## O-precovered Ir(111) (5.0 O per nm²) with adsorbed Ir(CH₂CHCH₂)₃, A = 1.61 nm²
rev-vdW-DF2 results
net adsorbate charge (Bader partitioning of the electron density): 0.30 e
adsorbate-induced work function change: -1.68 eV
highest-frequency harmonic mode of the adsorbate: 3108 cm⁻¹

## reaction Mo((CH3)3CN)2(CH3NCH2)(N(CH3)2)* → Mo((CH3)3CN)2(N(CH3)2)* + CH3NCH2* on Mo/Si-terminated tetragonal MoSi2(110)
rev-vdW-DF2 results
remark: this method puts whole depositions too far uphill
ΔrE for separately adsorbed species: -1.46 eV

## 6-cation-layer rutile (P42/mnm) TiO₂(110) slab in vacuum, 2×1 cell, bare, 1 La on Ti sites and 1 F on O sites per 38 Å² cell, dopants in the middle layers
r2SCAN+rVV10 results
remark: not checked against measurements
mean doping-induced bond-vector change in cation layer 1 from the surface, averaged over both faces: 0.03 Å
mean doping-induced bond-vector change in cation layer 2 from the surface, averaged over both faces: 0.10 Å
mean doping-induced bond-vector change in cation layer 3 from the surface, averaged over both faces: 0.28 Å

## cubic Y₂O₃, pair made of the oxygen self-interstitial and hafnium substituting for yttrium, charge 0, spin 1/2, on the Y site with 6 O at a mean 2.28 Å, about C1 symmetry, nucleus: Hf with 7 O at 2.11 to 2.23 Å, part of the defect, 2.11 Å from the atom with the most spin
DD-PBE0 on HSE06 geometries results
remark: this charge is never the stable one; the isotropic part lacks core polarization
A_iso(¹⁷⁷Hf): -26.3 MHz
¹⁷⁷Hf anisotropic hyperfine parameter b (A∥ = a + 2b): -0.83 MHz

## bixbyite In2O3 (Ia-3), Co on In's site, on the In site with 6 O neighbours at a mean 2.18 Å, net spin 1 μB at charge +1 and 2 μB at charge 0, in a metastable form at charge 0
HSE06 results
remark: a lower electronic state was found; from an extrapolated curve; such barriers missed their lab check, and real ones can be far lower
classical activation energy for electron capture at charge +1, from the CC diagram: 0.04 eV

## silicon-rich hydrogenated amorphous silicon nitride (SiN:H) with 13% H (modelled as Si52N56H16), one triplet O2 molecule, at one cell's lowest site, centred 2.57 Å from the nearest atom of the undisturbed glass, closest contact O to H 2.53 Å
PBE0-D3(BJ) on r2SCAN+rVV10 geometries results
remark: not checked against measurements; the glass is a bond-switching model; the search can miss sites where the gas takes an electron or reacts
energy of solution from the gas phase (negative if energetically favourable): -0.17 eV

## the reaction HCOOH* → COOH* + H* on Ru(10-15) precovered with 2.4 Me-amd per nm², 1.69 nm² cell, Me-amd: N,N'-dimethylacetamidinate
RPBE//rev-vdW-DF2 results
remark: any barrier to entering the layer is left out; no saddle, as the path falls straight to the products
maximum energy along the proposed reaction path, relative to the gas-phase reactant: 0.49 eV

## adsorbate-free TiN(100), ordered monolayer of the carboxylic acid C13H23F3O2 (R-COOH → RCOO* + ½ H2, R = 12,12,12-trifluorododecyl), surface density 4.48 molecules per nm², 2 in each cell
r2SCAN+rVV10 on rev-vdW-DF2 geometries results
remark: not checked against measurements
reaction energy per molecule relative to the uncoated surface and gas-phase molecules (negative = favorable): -3.54 eV
surface work function prior to functionalisation: 2.78 eV

## In-Zn-O in the amorphous phase (In:Zn at. ratio 1:2), O atom (bonded to 4 Zn; 3.09 Å from the defect) at an O vacancy (charge 0; the missing O was bonded to 1 In and 3 Zn; nearest metals Zn at 1.6 Å, In at 1.6 Å, Zn at 2.2 Å, Zn at 2.8 Å and In at 3.3 Å)
r2SCAN results
remark: not checked against measurements; a learned potential made the glass; it may ionize in a larger cell; with the core hole its sign may differ
ΔEB(O 1s, initial state) with respect to the pristine-film O average: -0.01 eV
initial-state contribution to the O 1s binding energy shift, referenced to the same atom with no defect present: -0.20 eV

## vacuum-separated ZrO₂ (100) slab containing 6 cation planes and constructed from the non-centrosymmetric orthorhombic structure (space group Pca2_1), c-polar, 1×2 surface cell (51 Å²), clean faces, 1 Nb_Zr + 1 N_O, both at the outermost cation layer
PBEsol on r2SCAN+rVV10 geometries results
remark: the same calculation in r2SCAN+rVV10 missed its lab check; the doped film is only metastable with the dopants in the middle
E_seg (vs. film center, < 0 favorable): -0.668 eV per Nb

## β-Si₃N₄(0001) surface with 6.0 NH₂ and 6.0 NH groups per nm², C atom (in C12H29N3Ta; bonded to 2 H, N and C; one of 4 alike) of the adsorbed product of the step N-H* + Ta(NtBu)(NEt2)3 → N-Ta(NtBu)(NEt2)2* + HNEt2, adsorbed at a surface density of 0.67 × 10¹⁴ per cm²
r2SCAN+rVV10 results
remark: the product may have lower forms
bonded C–H distance: 1.10 Å
bonded C–N distance: 1.46 Å
C–C bond length: 1.52 Å
height relative to the topmost heavy atom of the surface before adsorption: 3.2 Å

## V_O near the a-ZrO₂/a-SiO₂ interface, 2.7 Å from interface 2 in a-SiO₂, coordinated by 2 Si
HSE06 results
remark: one site in one model
net spin polarization N↑ − N↓ in charge state +1: 1 μB
shortest Si-Si distance across the vacancy in charge state +1: 4.53 Å
highest Hirshfeld atomic spin density, on Si, q = +1: 0.66 μB

## free-standing (100) slab of antipolar orthorhombic (Pbca) HfO₂ with 6 cation layers, indexed with a = 10.0 Å, b = 5.2 Å, c = 5.0 Å, clean slab biaxially strained by -1.5%
r2SCAN+rVV10 results
remark: not checked against measurements; it may have no barrier to the lower form; only metastable
γ_surf (mean of both faces, relative to the equally strained crystal): 2.47 J/m^2
E − E_bulk(monoclinic P21/c, unstrained): 702.5 meV per cation
E_rel with respect to the lowest minimum located for this film: 97 meV per cation
abs(E_vac(top face) − E_vac(bottom face)): 0.35 eV

## θ-Al₂O₃, pair made of nitrogen substituting for oxygen and hafnium substituting for aluminum, charge -1, spin 1/2, on the Al site with 6 O at a mean 1.93 Å and the O site with 4 Al at a mean 1.93 Å, about Cs symmetry, nucleus: O with 2 Al at 1.75 to 1.80 Å and 1 Hf at 2.04 Å, 2.04 Å from the atom with the most spin, mean of 2 alike
HSE06 results
p-projected spin magnetization within the atom's PAW sphere: 0.029 electrons

## 4H-SiC, pair made of a silicon vacancy defect and titanium substituting for silicon, Si_h–Si_k site pair, M(q = -1) = 3 μ_B, M(q = -2) = 2 μ_B
HISS results
remark: the same atoms are lower as another defect; the spin is unsure
mass-weighted lattice relaxation ΔQ between the -1 and -2 charge states: 1.13 amu^½ Å
maximum atomic displacement between charge states -1 and -2: 0.11 Å

## fifth intermediate in the aqueous cleavage of the Si-N bond of Si(NH2)F2-NHSiH3 (a cluster model of silicon nitride) by HF with H3PO4, 3 further explicit waters, etchant at 1 mol/L, its parts already together, associative path; at this point: adduct
ωB97M-V/SMD//B3LYP-D4 results
Si-N Wiberg bond order (bond to the leaving group): 0.48
q_IAO(central Si): 1.93 e
IAO partial charge of the leaving nitrogen atom: -0.93 e
Wiberg index of the Si–O bond just formed: 0.47

## amorphous In-Ga-Zn oxide (In:Ga:Zn = 1:2:1), In atom (bonded to 5 O at 2.08 to 2.32 Å), defect-free, quenched sample 5
HSE06 on r2SCAN geometries results
remark: such values missed their lab check, which had only other elements; a learned potential made the glass; the sign means little, as η is near 1
¹¹⁵In C_Q: -200 MHz

## H₂O₂* on N(CH₃)₂-precovered Mo(110), 4.5 N(CH₃)₂ nm⁻², A = 1.12 nm²
optB88-vdW//rev-vdW-DF2 results
remark: the same calculation in rev-vdW-DF2 missed its lab check on clean surfaces
E_ads (negative if bound): -0.40 eV

## the aqueous oxidation of the Si-Ge bond of SiH(GeH3)(SiH3)-GeH3 (a cluster model of SiGe) by peracetic acid, 3 further explicit waters, etchant at 1 mol/L, an alternative to the lowest path found, multistep oxidation
ωB97M-V/C-PCM//B3LYP-D4 results
remark: this method missed its lab check; rough, as a constrained structure stands in for a saddle; ωB97M-V's barriers for Ge and SiGe are far above those from measured etch rates
Gibbs free energy barrier at 25 °C (largest rise from the reactants or any preceding minimum): 132.0 kJ mol⁻¹

## antipolar Pbca phase of ZrO₂ with Sc substituted on 12.5% of the cation sites and 3.12% of the O sites vacant for charge compensation, epitaxially strained to the (001) plane of the polar phase at -2% biaxial strain, in its own lowest-energy orientation, single Zr₂₈Sc₄O₆₂ SQS
PBEsol results
remark: not checked against measurements
pseudocubic short-axis length: 4.952 Å
intermediate pseudocubic lattice parameter: 5.114 Å
pseudocubic long-axis length: 5.235 Å

## gas-phase abstraction Cu(iPr-amd) + O → Cu(CH₃CH(CH₃)NC(CH₂)NCH(CH₃)CH₃) + OH, iPr-amd: N,N'-diisopropylacetamidinate
ωB97M-V//ωB97X-D3(BJ) results
remark: this method missed its lab check on transition metals' reaction enthalpies
reaction enthalpy ΔHr (298 K): -25.4 kJ mol⁻¹
reaction Gibbs free energy (T = 100 °C, p = 1 bar): -34.1 kJ mol⁻¹
reaction Gibbs free energy (T = 200 °C, p = 1 bar): -36.7 kJ mol⁻¹
reaction Gibbs free energy (T = 300 °C, p = 1 bar): -39.5 kJ mol⁻¹
reaction Gibbs free energy (T = 400 °C, p = 1 bar): -42.3 kJ mol⁻¹

## hydroxylated α-cristobalite SiO₂(101) (single silanols, 4.9 OH/nm²), reaction O-H* + LaCp3 → O-La(C5H5)2* + CpH (first ligand exchange), simulation cell of area 1.63 nm²
r2SCAN+rVV10 results
ΔZPE (adsorbed reactants → transition state): -0.14 eV
ZPE correction to the TS energy (relative to separated reactants): -0.13 eV
ΔE_ZPE for reactant adsorption before reaction: 0.01 eV
ZPE(separated products) − ZPE(separated reactants): -0.03 eV

## monoclinic (P21/c) Hf0.5Zr0.5O2 with Y on 3.12% of the cation sites and P on 3.12% of the cation sites, stress-free, one quasi-random Hf15Zr15YPO64 cell
HSE06 results
remark: not checked against measurements
calculated bandgap energy (counting any defect levels): 5.47 eV

## vacant oxygen site near the boundary between (112̄0)-oriented ZnO and its amorphous Al₂O₃ overlayer, 2.1 Å into the amorphous Al2O3 from interface 1, total charge +2, reaction: H in the O vacancy + H on a nearby anion → the vacancy + H2
HSE06 results
remark: one path at one site in one model; only one step of a longer route, starting from an intermediate; the reactants have a lower arrangement; not checked against measurements
forward barrier height: 0.17 eV
energy difference between final and initial states, E_f − Ei: -0.23 eV

## (001)-oriented anatase TiO₂ after surface hydroxylation (4.7 × 10¹⁴ terminal OH groups/cm²), C atom (bonded to 2 H and 2 C; one of 2 alike) of intact adsorbed butanal, adsorbed at a surface density of 0.78 × 10¹⁴ per cm²
PBEsol ΔSCF on r2SCAN+rVV10 geometries results
remark: not checked against measurements; the real surface's full reconstruction is left out; at best metastable, as a reacted form is lower; a bond of the surface opens
core-level C 1s binding-energy shift (relative to C bonded to 2 H and 2 C in gaseous butanal, a mean over 2 such atoms): -0.49 eV

## gaseous RhCp(C4H6), name: (butadiene)(cyclopentadienyl)rhodium
G0W0@ωB97X-D3(BJ)//ωB97X-D3(BJ) results
remark: not checked against measurements
BE of occupied level 1 (levels counted from the highest, degeneracies grouped): 7.2 eV
BE of occupied level 2 (levels counted from the highest, degeneracies grouped): 8.2 eV
BE of occupied level 3 (levels counted from the highest, degeneracies grouped): 8.4 eV
BE of occupied level 4 (levels counted from the highest, degeneracies grouped): 8.8 eV
BE of occupied level 5 (levels counted from the highest, degeneracies grouped): 10.1 eV
BE of occupied level 6 (levels counted from the highest, degeneracies grouped): 10.5 eV

## alpha-Ge, pair made of a germanium vacancy and a substitutional antimony dopant, at the measured lattice, charge -1, spin 1, about C3v symmetry, nucleus: Ge with 3 Ge at 2.48 to 2.50 Å, with the most spin, mean of 3 alike
DD-PBE0 on HSE06 geometries results
remark: the ground state is unsure; probably depends on the cell's size; the isotropic part lacks core polarization
⁷³Ge Fermi contact hyperfine interaction: -66.7 MHz
⁷³Ge anisotropic hf coupling A_aniso (A∥ = A_iso + 2A_aniso): -3.75 MHz

## In-Zn-O in the amorphous phase (In:Zn at. ratio 1:5), O atom (of those within 4 Å) whose 1s level changes most at an O vacancy (charge +2)
LAK on r2SCAN geometries results
remark: such values missed their lab check; a learned potential made the glass; some sites aren't minima in HSE06; some sites include a lasting rearrangement of the glass
¹⁷O C_Q magnitude (mean of 25 sites): 2.42 MHz
¹⁷O NMR quadrupolar coupling magnitude abs(C_Q), lowest of 25 sites: 1.22 MHz
¹⁷O NMR quadrupolar coupling magnitude abs(C_Q), highest of 25 sites: 5.45 MHz
standard deviation (1σ) of the magnitude of the ¹⁷O quadrupolar coupling constant C_Q over 25 sites: 0.98 MHz
average magnitude of C_Q = e²qQ/h for ¹⁷O over the 3 sites with a bonding environment of 2 In and 2 Zn: 2.86 MHz
average magnitude of C_Q = e²qQ/h for ¹⁷O over the 11 sites with a bonding environment of 1 In and 3 Zn: 2.45 MHz

## non-crystalline HfO₂ layer over a non-crystalline In₃GaZn₂O₈ underlayer, O vacancy (charge +2; 0.7 Å into the amorphous In3GaZn2O8 from the interface; nearest its centre are O at 1.9 Å, O at 2.3 Å and Hf at 2.3 Å) in a stack
PBEsol on HSE06 geometries results
remark: atoms' shifts narrowly missed their lab check; one small model of the interface
defect-induced initial-state O 1s core-level shift for one atom 1.9 Å from the defect center: 0.74 eV
defect-induced initial-state O 1s core-level shift for one atom 2.3 Å from the defect center: 0.66 eV
defect-induced initial-state Hf 4f core-level shift for one atom 2.3 Å from the defect center: 0.42 eV
defect-induced initial-state In 3d core-level shift for one atom 2.4 Å from the defect center: 0.59 eV
defect-induced initial-state O 1s core-level shift for one atom 2.5 Å from the defect center: 0.65 eV
initial-state In 3d core-electron binding energy shift (ΔCEBE) induced by the defect on one atom lying 2.5 Å from its centre, the lower in value of 2 classes at that radius: 0.45 eV

## NiAl (Pm3̄m), kink in the [11̄1]-directed step bounding the (110) terrace, unreconstructed (6 5 2̄) vicinal slab, 8.3 Å between kinks, 7.7 Å terraces, kink with a surplus of 0.5 Al atoms relative to the crystal and its terraces, 13-fold coordinated Al (neighbours within 2.98 Å)
PBEsol results
outward displacement from the bulk position normal to the vicinal surface: 0.08 Å
mean bond strain with respect to the bulk crystal: 0.0 %

## Ga-Zn-O in the amorphous phase (Ga:Zn at. ratio 2:1), Ga atom (neighbours O at 1.84, 1.87, 1.89 and 1.89 Å; nearest metal Ga at 3.14 Å; 2.99 Å from the defect) at an O vacancy holding one H (charge 0; as H on metal; the missing O was bonded to 2 Ga and 1 Zn; nearest metals Ga at 1.6 Å, Zn at 1.8 Å, Ga at 3.0 Å, Zn at 3.3 Å and Ga at 3.4 Å)
HSE06 on r2SCAN geometries results
remark: a learned potential made the glass; this form is never the stable one in HSE06
Ns↑ − Ns↓ in the atom's PAW sphere: 0.004 electrons
p-projected spin density integrated over the atomic PAW sphere: 0.005 electrons
atomic d spin population ρd within the PAW radius: 0.002 electrons

## gas-phase dissociative ionization e⁻ + SeCl(NEt2) → SeCl + NEt2⁺ (rearranged) + 2 e⁻
ωB97M-V//ωB97X-D3(BJ) results
remark: not checked against measurements
0 K thermochemical limit for the reaction: 7.36 eV